* CaAs (#189), +1% axial strain in the [0001] direction: MACE-MPA-0 (machine-learned potential) energy relative to the unstrained cell 0.760 meV/atom, uniaxial stress, positive in tension 0.910 GPa
* CoGe2 (#136), (001) biaxial strain, ε = +1%: PET-OMat-S (machine-learned potential) energy relative to the unstrained cell 2.108 meV/atom, mean in-plane stress, positive in tension 1.940 GPa
* Ge3Si3N8 (#146), uniaxial strain ∥ [0001]: +3%, transverse dimensions constant: PET-MAD-S 1.6 (machine-learned potential) energy relative to the unstrained cell 13.68 meV/atom, uniaxial stress, positive in tension 13.96 GPa
* Sn3Au3AgIn2 (#156), shear strain of +6.75% between the [11-20] and [0001] directions: r²SCAN energy relative to the unstrained cell 5.109 meV/atom, shear stress 1.107 GPa
* GeAs4STe6 (P-3m1), +1.5% biaxial strain in the (0001) plane: r2SCAN+rVV10 energy relative to the unstrained cell 3.755 meV/atom, mean in-plane stress, positive in tension 1.461 GPa
* In3AgAs2Te2 (#115), shear strain of +1.5% between the [001] and [100] directions: LDA energy relative to the unstrained cell 0.529 meV/atom, shear stress 0.384 GPa
* Pd7V (#139), (110) biaxial strain, ε = +3%: r²SCAN (remark: doubtful) energy relative to the unstrained cell 26.01 meV/atom
* PbGaPt2Ca (#129), (001) biaxial strain, ε = -0.8%: PET-MAD-S 1.6 (machine-learned potential) energy relative to the unstrained cell 0.313 meV/atom, mean in-plane stress, positive in tension -0.348 GPa
* NbCs3O4 (#44), (001) biaxial strain, ε = +1.5%: r²SCAN energy relative to the unstrained cell 1.289 meV/atom, mean in-plane stress, positive in tension 0.632 GPa
* CePt (Cmcm), +2.4% uniaxial strain along [100]: PET-OMat-S (machine-learned potential) energy relative to the unstrained cell 2.185 meV/atom, uniaxial stress, positive in tension 1.195 GPa
* AlGaPt2Zr2 (#187), shear strain of +2.25% between the [1-100] and [0001] directions: PET-OMat-S (machine-learned potential) energy relative to the unstrained cell 0.977 meV/atom, shear stress 0.826 GPa
* MoV2SrO8 (#12), (010) biaxial strain, ε = -2.25%: MACE-MPA-0 (machine-learned potential) energy relative to the unstrained cell 5.277 meV/atom, mean in-plane stress, positive in tension -2.414 GPa
* rock salt NbC, under biaxial strain of +1.6% in the (110) plane, other dimensions fixed: MACE-MPA-0 (machine-learned potential) energy relative to the unstrained cell 13.46 meV/atom, mean in-plane stress, positive in tension 11.30 GPa
* zinc-blende CdS (F-43m), +3% uniaxial strain along [110], other dimensions held: PET-OMat-S (machine-learned potential) energy relative to the unstrained cell 5.907 meV/atom, uniaxial stress, positive in tension 2.355 GPa
* HgCu2SiS2TeSe (#1), (001) biaxial strain, ε = -1.5%: PET-OMAD-S (machine-learned potential) energy relative to the unstrained cell 2.127 meV/atom, mean in-plane stress, positive in tension -1.062 GPa
* hexagonal VSi2, -2% axial strain in the [0001] direction: PET-OMat-S (machine-learned potential) energy relative to the unstrained cell 6.092 meV/atom, uniaxial stress, positive in tension -7.756 GPa